Calculated properties

## BaZnGa2Al (I-4m2, #119), neutral barium-site vacancy (V_Ba), 25-atom host supercell, chemical potentials taken from the elemental phases
PET-OMat-S (machine-learned potential) results
defect formation energy: 2.82 eV

## TiCoGe (Pnma, #62)
GGA-PBEsol results
computed band gap: 0.00 eV

## LaNiO3 (R-3c)
HSE results
density of states within about 0.4 eV of the Fermi level: 0.088 states/eV per atom
spin polarisation near the Fermi level: 100 %
largest spin moment on one atom: 1.212 μB

## (11-20)-oriented Co3Cu2Al2 surface (R3m, #160), 3.9 Å slab
GGA-PBEsol results
work function: 4.30 eV

## TiTa3Co7Cu (P3m1, #156), neutral cobalt-on-tantalum antisite defect (Co_Ta) (next to 12 Co, 3 Ta and 1 Ti), calculated in a cell of 36 atoms
GGA-PBEsol results
density of states within about 0.4 eV of the Fermi level: 1.298 states/eV per atom
spin polarisation near the Fermi level: -14.75 %
net spin moment of the cell: 10.07 μB
largest spin moment on one atom: 0.975 μB

## FeB4 (Pnnm)
LDA results
density of states within about 0.2 eV of the Fermi level: 0.368 states/eV per atom

## In5N2As3 (Imm2, #44), phosphorus at the arsenic position (P_As) (site 1 of 2), substitution level 1/9
HSE results
density of states within about 0.4 eV of the Fermi level: 0.024 states/eV per atom

## Sr2Bi2O2S3 (C2/m, #12)
BLYP results
remark: doubtful: it includes the strain energy of another functional's geometry
energy of formation: -1.58 eV per atom

## (0001)-oriented Pd3In surface (P6_3/mmc, #194), 11.3 Å slab
rev-vdW-DF2 results
remark: doubtful: it includes the strain energy of another functional's geometry
surface energy: 1.43 J/m²

## Ti3Pt3Ge2Si (Imm2), (100) surface, 8.3 Å film
r²SCAN results
electron affinity: 4.19 eV

## Mg3La4 (Cmmm, #65), neutral magnesium-site vacancy (V_Mg) (site 1 of 2), calculated in a cell of 28 atoms
r²SCAN results
density of states within about 0.4 eV of the Fermi level: 1.274 states/eV per atom

## δ-MoN (P6_3mc, #186), palladium at the molybdenum position (Pd_Mo) (site 1 of 2), substitution level 1/16
GGA-PBEsol results
density of states within about 0.4 eV of the Fermi level: 0.422 states/eV per atom

## chalcopyrite CuGaSe2, hafnium at the copper position (Hf_Cu), substitution level 1/8
vdW-DF-C09 results
net spin moment of the cell: 0.942 μB
largest spin moment on one atom: 0.477 μB

## La2Sc4Ge3O2 (I4/mmm, #139)
r²SCAN results
density of states within about 0.4 eV of the Fermi level: 0.556 states/eV per atom

## BaCu2Sb2Se6 (P-1, #2), arsenic at the selenium position (As_Se) (next to 1 Cu and 2 Sb), substitution level 1/18
HSE results
remark: doubtful: it includes the strain energy of another functional's geometry
substitution energy: 1.66 eV

## (1 0 0)-oriented YRhNiB2C surface (I-4m2, #119), 7.2 Å slab
r²SCAN results
work function: 4.17 eV

## V5RhSi2 (P-4m2, #115)
r²SCAN results
lattice constant a: 4.642 Å
lattice constant c: 4.731 Å

## (1 0 1)-oriented Mg2Pd surface (I4/mcm, #140), 8.4 Å slab
HSE results
computed band gap: 0.00 eV

## (10-10)-oriented NiAs-type BaO surface, 13.0 Å slab
mBEEF results
computed band gap: 1.14 eV
measured: bulk BaO (rocksalt, Fm-3m): band gap = 4.0 eV

## Mg2Pt3Ga2 (R-3m, #166), neutral platinum-on-magnesium antisite defect (Pt_Mg), calculated in a cell of 28 atoms
r²SCAN results
mean outward shift of the defect site's first shell of neighbours: -0.040 Å
largest shift of a host atom: 0.180 Å

## Co3Si (P6_3/mmc, #194), magnesium at the silicon position (Mg_Si), substitution level 1/6
HISS results
spin polarisation near the Fermi level: 19.93 %
net spin moment of the cell: 30.53 μB
largest spin moment on one atom: 1.840 μB

## (10-10)-oriented beta-Cr2N surface, 8.2 Å slab
GGA-PBEsol results
density of states within about 0.2 eV of the Fermi level: 0.864 states/eV per atom

## CaRu2As2 (I4/mmm, #139)
mBEEF results
density of states within about 0.4 eV of the Fermi level: 0.321 states/eV per atom

## (1 1 0)-oriented Ta2VFe surface (P4/mmm, #123), 4.3 Å slab
MGGAC results
net moment: 0.73 μB per atom

## (11-20)-oriented SrAuP surface (P-6m2, #187), 8.6 Å slab
v2-sregTM results
computed smallest direct gap: 0.442 eV

## Ga5Al3As6Sb2 (Pm, #6), neutral arsenic-site vacancy (V_As) (site 6 of 6), 32-atom host supercell, chemical potentials taken from the elemental phases
GGA-PBEsol results
defect formation energy: 3.10 eV

## (10-10)-oriented Ni6Cu3Sn2Sb surface (P-3m1, #164), 7.2 Å slab
r²SCAN+rVV10 results
remark: doubtful
density of states within about 0.2 eV of the Fermi level: 0.674 states/eV per atom

## (0 0 1)-oriented SrPt4Ga2 surface (P4_2/mnm, #136), 10.0 Å slab
r²SCAN+SOC results
remark: doubtful
density of states within about 0.2 eV of the Fermi level: 0.369 states/eV per atom

## HfZr4MoN6 (P3m1, #156), oxygen at the nitrogen position (O_N) (site 4 of 6), substitution level 1/24
GGA-PBEsol results
substitution energy: -1.57 eV

## MgCd2S3 (Immm, #71), bromine at the sulfur position (Br_S) (site 2 of 2), substitution level 1/15
r²SCAN results
lattice constant a: 3.823 Å
lattice constant b: 5.391 Å
lattice constant c: 11.55 Å
mean distance from the doped site to its 6 nearest neighbours: 2.903 Å
change in volume per atom: 1.829 %

## NbWMo2C2 (P21), (001) surface, 6.1 Å film
HSE results
remark: doubtful: it includes the strain energy of another functional's geometry
surface energy: 3.45 J/m²

## (0 1 0)-oriented La3Rh2In3 surface (C2/m, #12), 11.9 Å slab
r²SCAN results
work function: 3.40 eV